First-principles data

O vacancy in the vicinity of the a-InGa3Zn2O8/a-Al2O3 interface, 0.4 Å into the amorphous Al2O3 from interface 2 by HSE06 (remark: one site in one model; one charge is only metastable; a nearby site is lower; a lower state of another sort isn't counted; includes a wider rearrangement of the stack; a lower structure may be missing; this method missed its lab check) → trap energy E_T − E_V for the +2/0 transition, with respect to the a-InGa3Zn2O8 valence band 3.63 eV
V_O with added N near the a-HfO2/a-InGa3Zn2O8 interface, 2.5 Å into the amorphous InGa3Zn2O8 from interface 1 by r²SCAN (remark: one site in one model; a metastable level in HSE06; the glass itself may hold the carrier; includes a wider rearrangement of the stack; its depth differs with its charge; the same calculation in HSE06 missed its lab check) → trap energy E_T − E_V for the +4/+3 transition, with respect to the a-InGa3Zn2O8 valence band 1.49 eV